First-principles data

formula  space group  system  functional  remark  result
stannite Cu$_2$MgSnS$_4$  -  (102)-oriented surface  DFT-r2SCAN  on (102), next to S and Sn  dissociative adsorption barrier of gas-phase H$_2$ (r2SCAN) 0.52 eV; ΔE‡_diss(H$_2$*, r²SCAN) 0.66 eV; r²SCAN transition state energy for dissociative chemisorption of H$_2$ 0.52 eV; final-state energy for H$_2$ dissociation onto adjacent sites (r2SCAN) -0.27 eV
orthorhombic Y$_3$Ni$_2$Ga$_9$  Immm  (011)-oriented surface  DFT-r2SCAN  on (011), next to Ga and Y  dissociative adsorption barrier of gas-phase H$_2$ (r2SCAN) 0.12 eV; ΔE‡_diss(H$_2$*, r²SCAN) 0.35 eV; r²SCAN transition state energy for dissociative chemisorption of H$_2$ 0.12 eV; final-state energy for H$_2$ dissociation onto adjacent sites (r2SCAN) -0.18 eV
monoclinic Cu$_2$GeS$_3$  Cc  (010)-oriented surface  DFT-r2SCAN  on (010), next to Ge and S  dissociative adsorption barrier of gas-phase H$_2$ (r2SCAN) 0.938 eV; final-state energy for H$_2$ dissociation onto adjacent sites (r2SCAN) -0.34 eV; r²SCAN transition state energy for dissociative chemisorption of H$_2$ 0.94 eV
tetragonal Pd$_2$CuH$_2$  I4/mmm  (103)-oriented surface  DFT-r2SCAN  on the second side of (103), with the saddle 0.16 eV below the gas  dissociative adsorption barrier of gas-phase H$_2$ (r2SCAN) 0 eV
Au2Sn3  P63/mmc  (0001) surface  DFT-r2SCAN  on (0001), next to Au and Sn  dissociative adsorption barrier of gas-phase H$_2$ (r2SCAN) 1.203 eV; r²SCAN transition state energy for dissociative chemisorption of H$_2$ 1.20 eV; final-state energy for H$_2$ dissociation onto adjacent sites (r2SCAN) 0.47 eV
hexagonal Zr$_6$CoAs$_2$  P-62m  (11-20)-oriented surface  the study of a molecule's splitting in DFT (r2SCAN, on a path from the gas that only a learned potential relaxed)  on the second side of (11−20)  dissociative adsorption barrier of gas-phase H$_2$ (r2SCAN) 0 eV
β-PrZnPO  R-3m  (0001) surface  DFT-r2SCAN  on (0001), next to P and Zn  dissociative adsorption barrier of gas-phase H$_2$ (r2SCAN) 1.098 eV; final-state energy for H$_2$ dissociation onto adjacent sites (r2SCAN) 0.93 eV; r²SCAN transition state energy for dissociative chemisorption of H$_2$ 1.10 eV
hexagonal MoNiP$_2$  P6$_3$/mmc  (0001)-oriented surface  DFT-r2SCAN  on (0001), with the saddle 0.55 eV below the gas  dissociative adsorption barrier of gas-phase H$_2$ (r2SCAN) 0 eV
tetragonal Ni$_4$PdPt$_3$  P4mm  (001)-oriented surface  DFT-r2SCAN  on the Pd side of (001), with the saddle 0.10 eV below the gas  dissociative adsorption barrier of gas-phase H$_2$ (r2SCAN) 0 eV
cubic ZrRu$_3$C  Pm-3m  (100)-oriented surface  DFT-r2SCAN  on the Ru2C side of (100), with the saddle 0.08 eV below the gas  dissociative adsorption barrier of gas-phase H$_2$ (r2SCAN) 0 eV
ZrVN  P4/nmm  (001) surface  DFT-r2SCAN  on (001), next to N and Zr  dissociative adsorption barrier of gas-phase H$_2$ (r2SCAN) 0.629 eV; ΔE‡_diss(H$_2$*, r²SCAN) 0.75 eV; r²SCAN transition state energy for dissociative chemisorption of H$_2$ 0.63 eV; final-state energy for H$_2$ dissociation onto adjacent sites (r2SCAN) 0.58 eV